## trigonal W$_2$Mo$_2$S$_7$Se (P3m1, #156), (0001) in-plane biaxial strain of +0.75%
GFN1-xTB (tight binding) results
remark: doubtful: it relaxed to a cell whose proportions differ from the given one's by over 8%
average volume per atom: 18 Å^3/atom

## cubic TaCoCu$_4$ (F-43m, #216), constrained to the TaIrCu$_4$ lattice
DFT (PBEsol) results
lowest zone-center optical phonon frequency (negative if imaginary): 75.50 cm-1

## orthorhombic SrMn$_2$P$_2$ (Fmmm, #69)
MACE-MPA-0 (machine-learned potential) results
average volume per atom: 17 Å^3/atom

## Co8N (Fm-3m), on the lattice of Mn8N
optB86b-vdW results
density of states N(E) averaged over approximately E$_F$ ± 0.2 eV: 1.253 states/eV per atom
spin polarization ratio near the Fermi energy: -76.44 %
max. atomic spin moment m$_s$: 1.974 μ_B

## tetragonal AcCuOTe (P4/nmm, #129), (001) in-plane biaxial strain of -1%
HSE06 hybrid DFT results
calculated bandgap energy: 2.2 eV

## orthorhombic PbZn$_3$SeTe$_3$ (Pmm2, #25)
EV93 results
relative permittivity ε$_r$ (electronic contribution, averaged over directions): 7.971
directionally averaged long-wavelength refractive index: 2.823

## rhombohedral NaBi$_2$TaO$_6$ (R3, #146)
r2SCAN meta-GGA results
calculated bandgap energy: 3.6 eV

## rhombohedral CdAlPSe (R3m, #160)
r2SCAN meta-GGA results
direction-averaged hole mass m$_h$ (harmonic mean): 0.345 m₀

## tetragonal BaLaCoO$_4$ (I4mm, #107)
DFT (PBEsol) results
formation enthalpy: -2.4 eV/atom

## 1T-HfSe$_2$ (P-3m1, #164)
rVV10 results
highest Γ-point phonon frequency of the simulation cell: 206.2 cm-1

## orthorhombic VAl (Cmmm, #65)
WC results
average volume per atom: 14 Å^3/atom

## zinc-blende BeSe (F-43m), -1.5% biaxial strain in the (001) plane
r2SCAN-L results
total energy per atom referenced to zero strain: 3.619 meV atom⁻¹
direction-averaged in-plane stress σ$_{ip}$ (positive for tension): -2.255 GPa